Calculated properties

With LAK + defect scattering theory, we obtain for Cu on Al's site in Ni2Al3 (P-3m1) (the 2d Al site) (remark: not checked against measurements) a direction-averaged residual resistivity per atomic percent in the dilute limit of 5.99 μΩ cm per at.%.
Calculations on the gas-phase dissociative ionization e⁻ + AgCl(CNMe) → Ag(CNMe) + Cl⁺ + 2 e⁻ (CNMe: methyl isocyanide) with ωB97M-V//ωB97X-D3(BJ) (remark: not checked against measurements) yield a 0 K thermochemical limit for the reaction of 17.60 eV.
With transition-state theory on HSE06-D3(BJ)//r2SCAN+rVV10, we obtain for the etch step (*N)2(*NH)SiF + HF(g) → (*N)2SiF2···*NH2 (HF adding across the Si-N back bond (to *NH); biaxially strained by +4%) on β-Si3N4(0001) surface with 6.0 NH2 groups and 6.0 NH groups per nm² (1.62 nm² slab model) (remark: r2SCAN+rVV10 missed its lab check on barriers; a higher saddle may lie on the way) a log10 reaction rate (s⁻¹ per free site, from gas, 1 Torr, 250 °C) of -4.2, a log10 reaction rate (s⁻¹ per free site, from gas, 1 Torr, 600 °C) of -1.6, a decadic logarithm of the barrier-crossing rate constant in s⁻¹ from the adsorbed state at 25 °C of -9.8, a decadic logarithm of the barrier-crossing rate constant in s⁻¹ from the adsorbed state at 250 °C of -0.3 and a decadic logarithm of the barrier-crossing rate constant in s⁻¹ from the adsorbed state at 600 °C of 4.8.
With HSE06 (partly with r2SCAN force constants) + T-matrix and Boltzmann transport, we obtain for the Ni_Zn defect in wurtzite zinc monoxide (#186) (defect density 1e20 cm-3, +1 charge state, 3 unpaired spins, 300 K, BTE-RTA, electron-phonon scattering not included) (remark: the same calculation in r2SCAN missed its lab check on dopants that give free carriers; the defect's scattering is probably a little low; leaves out scattering by the defect's spin or reorientation) a phonon frequency f_50 at 50% of the accumulated κph of 2.0 THz and a MFP below which phonons contribute 50% of the lattice thermal conductivity of 180 nm.
Calculations on the aqueous oxidation of the Si-H bond of SiH(SiH3)2-H (a cluster model of silicon) by HO2⁻ (3 further explicit waters, etchant at 1 mol/L, multistep oxidation) with PBE0-D3(BJ)/SMD//B3LYP-D4 (remark: this method missed its lab check; the change with temperature is unreliable) yield a log10(k_Eyring/s⁻¹) per bond at 80 °C with 1 mol/L etchant of 1.3.
With harmonic transition-state theory on r2SCAN+rVV10//rev-vdW-DF2, we obtain for CH3C(C)CH(a) → CH3C(C)C(a) + H(a) on the Ru(10-15) facet (remark: the same calculation in rev-vdW-DF2 missed its lab check on barriers) a log10 of the forward rate constant in s⁻¹ at 200 °C of 0.4, a log10 of the forward rate constant in s⁻¹ at 300 °C of 2.7, a log10 of the forward rate constant in s⁻¹ at 400 °C of 4.3 and a log10 of the reverse reaction rate per site in s⁻¹ at unit coverages and 300 °C of 3.7.
Calculations on the product complex of the gas-phase silylation ZrCl4 + SiHCl3 → Zr(SiCl3)Cl3 + HCl (singlet) with ωB97M-V//ωB97X-D3(BJ) (remark: not checked against measurements) yield an enthalpy minus the summed enthalpies of the isolated reactants, all at 298 K of 156.6 kJ/mol.
With DFT-r2SCAN, we obtain for Ce-doped polar orthorhombic ZrO2 (Pca2₁) with Ce on 6.25% of cation sites (biaxially strained (-2%) (111) film, one Zr30Ce2O64 special quasi-random supercell, monodomain state, direction 1 the long axis and direction 3 the polar axis, with P measured from fluorite) (remark: not checked against measurements) a 33 component of the piezoelectric stress tensor e of -2.00 C m⁻², a 31 component of the piezoelectric stress tensor e of -1.44 C m⁻², a 32 component of the piezoelectric stress tensor e of -2.02 C m⁻², a 15 component of the piezoelectric stress tensor e of -0.15 C m⁻² and a 24 component of the piezoelectric stress tensor e of 0.80 C m⁻².